First-principles data

At the r2SCAN with HSE06's shift level, a-(HfO2)0.89(MgO)0.11 (remark: a learned potential made the glass) shows a calculated Tauc optical gap of 5.430 eV and a n(633 nm) of 2.080. According to r2SCAN with HSE06's shift, amorphous Ge28Si21Ga20Te31 (remark: a learned potential made the glass; this method failed a lab check: Tauc gap, between like materials) has a calculated Tauc optical gap of 0.674 eV. At the r2SCAN with HSE06's shift level, a-Si0.95Ca0.05O0.134N1.21 (remark: a learned potential made the glass) shows a calculated Tauc optical gap of 4.514 eV and a n(633 nm) of 1.994. At the r2SCAN with HSE06's shift level, amorphous Ge30Se52S18 (remark: a learned potential made the glass; this method failed a lab check: Tauc gap, between like materials) shows a calculated Tauc optical gap of 1.716 eV. According to r2SCAN with HSE06's shift, a-As11Sb19Te70 (remark: a learned potential made the glass; this method failed a lab check: Tauc gap, between like materials) has a calculated Tauc optical gap of 0.630 eV. According to r2SCAN with HSE06's shift, amorphous Hf66Si21Al13 oxynitride with 10% N (remark: a learned potential made the glass) has a calculated Tauc optical gap of 4.684 eV and a n(633 nm) of 2.013. According to r2SCAN with HSE06's shift, a-(Al2O3)0.55(La2O3)0.252(ZrO2)0.198 (remark: a learned potential made the glass) has a calculated Tauc optical gap of 5.780 eV and a n(633 nm) of 1.849. According to r2SCAN with HSE06's shift, a-Si0.61Sr0.21Al0.18O0.68N0.68 (remark: a learned potential made the glass) has a calculated Tauc optical gap of 4.902 eV and a n(633 nm) of 1.806. At the r2SCAN with HSE06's shift level, amorphous Ge43Se36Te21 (remark: a learned potential made the glass; this method failed a lab check: Tauc gap, between like materials) shows a calculated Tauc optical gap of 0.831 eV. At the r2SCAN with HSE06's shift level, a-(TiO2)0.675(Nb2O5)0.25(HfO2)0.075 (remark: a learned potential made the glass) shows a calculated Tauc optical gap of 4.042 eV and a n(633 nm) of 2.322. According to r2SCAN with HSE06's shift, a-(SiO2)0.947(P2O5)0.053 (remark: a learned potential made the glass) has a calculated Tauc optical gap of 8.060 eV and a n(633 nm) of 1.489. According to r2SCAN with HSE06's shift, amorphous Hf84Si16 oxynitride with 33% N (remark: a learned potential made the glass) has a calculated Tauc optical gap of 3.817 eV and a n(633 nm) of 2.249. According to r2SCAN with HSE06's shift, a-(In2O3)0.587(ZnO)0.317(WO3)0.095 (remark: a learned potential made the glass) has a calculated Tauc optical gap of 2.392 eV and a n(633 nm) of 2.147. According to r2SCAN with HSE06's shift, a-(SiO2)0.526(MgO)0.421(Li2O)0.053 (remark: a learned potential made the glass) has a calculated Tauc optical gap of 5.996 eV and a n(633 nm) of 1.565. At the r2SCAN with HSE06's shift level, a-(HfO2)0.658(Al2O3)0.242(TiO2)0.099 (remark: a learned potential made the glass) shows a calculated Tauc optical gap of 4.113 eV and a n(633 nm) of 1.991. At the r2SCAN with HSE06's shift level, a-(SiO2)0.8(BaO)0.2 (remark: a learned potential made the glass) shows a calculated Tauc optical gap of 6.370 eV and a n(633 nm) of 1.545. At the r2SCAN with HSE06's shift level, a-(La2O3)0.493(HfO2)0.254(ZrO2)0.254 (remark: a learned potential made the glass) shows a calculated Tauc optical gap of 5.162 eV and a n(633 nm) of 2.091. According to r2SCAN with HSE06's shift, a-Ge36Si15Sb18Se31 (remark: a learned potential made the glass; this method failed a lab check: Tauc gap, between like materials) has a calculated Tauc optical gap of 0.805 eV. According to r2SCAN with HSE06's shift, amorphous Bi62Si25Ti13 oxide (remark: a learned potential made the glass) has a calculated Tauc optical gap of 3.764 eV and a n(633 nm) of 2.216. At the r2SCAN with HSE06's shift level, a-(Ta2O5)0.468(HfO2)0.387(Nb2O5)0.145 (remark: a learned potential made the glass) shows a calculated Tauc optical gap of 4.639 eV and a n(633 nm) of 2.103. According to r2SCAN with HSE06's shift, a-(TiO2)0.795(La2O3)0.205 (remark: a learned potential made the glass) has a calculated Tauc optical gap of 4.292 eV and a n(633 nm) of 2.237. At the r2SCAN with HSE06's shift level, amorphous Sb19Te81 (remark: a learned potential made the glass; this method failed a lab check: Tauc gap, between like materials) shows a calculated Tauc optical gap of 0.599 eV. At the r2SCAN with HSE06's shift level, a-Si0.92Ca0.08O1.213N0.472 (remark: a learned potential made the glass) shows a calculated Tauc optical gap of 5.363 eV and a n(633 nm) of 1.621. According to r2SCAN with HSE06's shift, a-Si37Te39Se24 (remark: a learned potential made the glass; this method failed a lab check: Tauc gap, between like materials) has a calculated Tauc optical gap of 1.400 eV.